Computed values

| crystal | space group | case | method | remark | result |
|---|---|---|---|---|---|
| Ag1 Cu2 Sb1 Te4 | I-42m | - | DFT-r2SCAN | - | lowest optical phonon frequency at Γ (imaginary shown as negative) 38.30 1/cm |
| Ag2 Ge1 S2 Te1 | Cmc2$_1$ | +4.5% shear strain between [010] and [001] | DFT-PBEsol | - | lowest optical phonon frequency at Γ (imaginary shown as negative) 22.11 1/cm |
| Ac2Lu2Te5S | Cm | -2.4% biaxial strain in the (010) plane, other dimensions held | DFT-PBEsol | - | lowest optical phonon frequency at Γ (imaginary shown as negative) 38.83 1/cm |
| Ge1 I6 Sb1 Tl1 | P312 | - | DFT-PBEsol | - | lowest optical phonon frequency at Γ (imaginary shown as negative) 13.95 1/cm; average ε$_∞$ 7.135; n$_{avg}$ (long-wavelength limit, mean over directions) 2.671 |
| In5 Pd1 Zr1 | P4/mmm | - | PET-MAD-S 1.6 (machine-learned potential) | - | lowest optical phonon frequency at Γ (imaginary shown as negative) 71.49 1/cm |
| NaCl-type ScSe | - | +1% biaxial strain in the (001) plane | DFT-r2SCAN | - | lowest optical phonon frequency at Γ (imaginary shown as negative) 222.2 1/cm |
| Hf1 Pt3 S8 | P-3m1 | +3% biaxial strain in the (0001) plane | HSE06+D3(BJ) | - | lowest optical phonon frequency at Γ (imaginary shown as negative) 29.03 1/cm |
| Al1 Rh1 W2 | Pmm2 | - | PET-OMat-S (machine-learned potential) | - | lowest optical phonon frequency at Γ (imaginary shown as negative) -41.50 1/cm |
| ordered GeS$_{0.2}$Se$_{0.4}$Te$_{0.4}$ | R3m | -1% biaxial strain in the (0001) plane | DFT-r2SCAN | - | lowest optical phonon frequency at Γ (imaginary shown as negative) 34.82 1/cm |
| CaSn2Se3 | Immm | - | DFT-r2SCAN | - | lowest optical phonon frequency at Γ (imaginary shown as negative) -36.18 1/cm |
| Pd1 Pt1 Zr4 | P4/mmm | - | DFT-HSE06 | - | lowest optical phonon frequency at Γ (imaginary shown as negative) 74.59 1/cm |
| AlBN2 | Pm | -1% uniaxial strain along [100] | rVV10 | - | lowest optical phonon frequency at Γ (imaginary shown as negative) 266.4 1/cm |
| Ag2Au2SnSb | P4mm | - | DFT-PBEsol | - | lowest optical phonon frequency at Γ (imaginary shown as negative) 38.55 1/cm |
| Ga2 Hg1 Se4 | P-42m | - | DFT-r2SCAN | - | lowest optical phonon frequency at Γ (imaginary shown as negative) 41.91 1/cm |
| Ge1 Mg2 O4 | P-3m1 | - | rigid-ion Morse (force field) | - | lowest optical phonon frequency at Γ (imaginary shown as negative) 48.14 1/cm |
| In7Pb2 | P-31m | - | PET-OMat-S (machine-learned potential) | - | lowest optical phonon frequency at Γ (imaginary shown as negative) 14.93 1/cm |
| MgSi2O5 | Cmcm | - | DFT-PBEsol | - | lowest optical phonon frequency at Γ (imaginary shown as negative) 156.6 1/cm |
| B1 Br1 Cl1 I1 | P2$_1$/m | at 2 GPa | rVV10 | - | lowest optical phonon frequency at Γ (imaginary shown as negative) 35.44 1/cm |
| Ca2BeSbBi | Cmc21 | - | DFT-PBEsol | - | lowest optical phonon frequency at Γ (imaginary shown as negative) 52.25 1/cm; average lattice thermal conductivity at 300 K 1.771 W/(m·K); average lattice thermal conductivity of the isotopically pure crystal at 300 K 1.782 W/(m·K) |
| S3 Ti1 | Cmcm | +1.5% biaxial strain in the (010) plane, other dimensions held | r2SCAN+D3(BJ) | - | lowest optical phonon frequency at Γ (imaginary shown as negative) 72.43 1/cm |
| Co1 Hf4 Pt1 | P4/mmm | - | DFT-HSE06 | - | lowest optical phonon frequency at Γ (imaginary shown as negative) 61.47 1/cm |
| Zr3Mo | Immm | - | SevenNet-0 (machine-learned potential) | doubtful: it relaxed to a cell whose proportions differ from the given one's by over 8% | lowest optical phonon frequency at Γ (imaginary shown as negative) -41.42 1/cm |
| Cr1 Ge1 | P2$_1$3 | +1.5% biaxial strain in the (001) plane | DFT-HSE06 | doubtful | lowest optical phonon frequency at Γ (imaginary shown as negative) -58.08 1/cm |
| Cu1 Zn2 Zr3 | P4/mmm | on the lattice of Ti3CuZn2 | DFT-r2SCAN | - | lowest optical phonon frequency at Γ (imaginary shown as negative) 104.3 1/cm |